Simulation summary

## CoIrMn<sub>2</sub> (#12), at 2.5 GPa
PBEsol results
remark: not the ground state
total magnetic moment per atom: 0.21 μ_B/atom

## Co<sub>4</sub>WTa (#216), spins alternating (001) planes
LDA results
total magnetic moment per atom: 0.00 μ_B/atom

## Cr<sub>6</sub>ZrGe<sub>6</sub> (#191)
PBE results
total magnetic moment per atom: 0.00 μ_B/atom

## RuZrSr<sub>2</sub>O<sub>6</sub> (#38), at 2 GPa
PBEsol results
remark: doubtful
total magnetic moment per atom: 0.08 μ_B/atom

## CoCu<sub>3</sub> (#225), on the lattice of Cu3Al
PBE results
total magnetic moment per atom: 0.39 μ_B/atom

## MnI2, sheet, +2% uniaxial strain along a shortest lattice vector, other dimensions held
PBEsol results
total magnetic moment per atom: 0.00 μ_B/atom

## CaMg2Fe2Ga (P21/m)
PBE results
total magnetic moment per atom: 0.00 μ_B/atom

## FeMnBr<sub>4</sub>, atomically thin sheet, +1% uniaxial strain in its plane, at right angles to a shortest lattice vector
r2SCAN results
total magnetic moment per atom: 1.50 μ_B/atom

## TiFe<sub>2</sub>BaO<sub>6</sub> (#146), -1% uniaxial strain along [0001]
r2SCAN results
total magnetic moment per atom: 0.00 μ_B/atom

## SnCrO<sub>3</sub> (#146)
r2SCAN results
remark: not the ground state
total magnetic moment per atom: 0.01 μ_B/atom

## Ru<sub>2</sub>LaKO<sub>6</sub> (#123)
vdW-DF-cx results
remark: doubtful
total magnetic moment per atom: 0.07 μ_B/atom

## MoW<sub>2</sub>VS<sub>8</sub> (#156), at 1 GPa
LDA results
total magnetic moment per atom: 0.00 μ_B/atom

## Pd<sub>9</sub>FeMn<sub>2</sub> (#123)
WC results
total magnetic moment per atom: 1.12 μ_B/atom

## MnFeNi2 (Pmmm), +2.4% biaxial strain in the (001) plane
PBEsol results
remark: not the ground state
total magnetic moment per atom: 1.34 μ_B/atom

## CoMnSi (#194)
LDA results
total magnetic moment per atom: 0.76 μ_B/atom

## FePt<sub>3</sub> (#65), +4.5% biaxial strain in the (001) plane, other dimensions held
PBEsol results
total magnetic moment per atom: 1.03 μ_B/atom
measured: unstrained FePt3 (disordered, Fm-3m): saturation moment per atom = 1 μB (disordered by plastic deformation, 24.9 at.% Fe)

## cobalt aluminide (#166), -2% biaxial strain in the (0001) plane
PBEsol results
remark: doubtful
total magnetic moment per atom: 0.21 μ_B/atom

## Ti<sub>3</sub>Se<sub>4</sub> (#12)
vdW-DF-cx results
total magnetic moment per atom: 0.13 μ_B/atom

## VInSe<sub>4</sub> (#14), +1% uniaxial strain along [010], other dimensions held
PBEsol results
total magnetic moment per atom: 0.25 μ_B/atom

## TaRuSr<sub>2</sub>O<sub>6</sub> (#123)
PBEsol results
total magnetic moment per atom: 0.10 μ_B/atom

## VCuKN<sub>2</sub> (#115), -1% uniaxial strain along [110]
PBE results
total magnetic moment per atom: 0.17 μ_B/atom

## Pd<sub>3</sub>Co<sub>3</sub>Fe<sub>2</sub> (#99)
PBEsol results
total magnetic moment per atom: 1.46 μ_B/atom

## SnRuBa<sub>2</sub>O<sub>6</sub> (#123), +1% uniaxial strain along [100]
revTPSS results
total magnetic moment per atom: 0.21 μ_B/atom

## CoAgCu2 (Pmm2)
PBEsol results
total magnetic moment per atom: 0.37 μ_B/atom

## Zn<sub>3</sub>AuMn<sub>4</sub> (#123), +1% uniaxial strain along [100]
LDA (VWN) results
total magnetic moment per atom: 1.67 μ_B/atom

## NiLiP<sub>2</sub>O<sub>7</sub> (#5), -0.8% biaxial strain in the (100) plane
r2SCAN results
total magnetic moment per atom: 0.09 μ_B/atom

## AgCoCa<sub>2</sub> (#123)
PBEsol results
total magnetic moment per atom: 0.16 μ_B/atom

## cubic double perovskite SFMO, at 2 GPa
PBEsol results
remark: doubtful
total magnetic moment per atom: 0.40 μ_B/atom
measured: Sr2FeMoO6 (I4/m) at ambient pressure: saturation moment per atom = 0.3 μB (magnetization)

## CrLiS<sub>2</sub> (#12), -1.6% biaxial strain in the (001) plane
PBEsol results
total magnetic moment per atom: 0.00 μ_B/atom

## HfVO4 (Pmmn), at 8 GPa
PBE results
total magnetic moment per atom: 0.17 μ_B/atom

## Ni<sub>3</sub>PtCo<sub>2</sub>Fe<sub>6</sub> (#6), +2.4% biaxial strain in the (001) plane
PBEsol results
total magnetic moment per atom: 1.78 μ_B/atom

## nickel phosphorus trisulfide, atomically thin sheet
PBEsol+U results
remark: not the ground state
total magnetic moment per atom: 0.40 μ_B/atom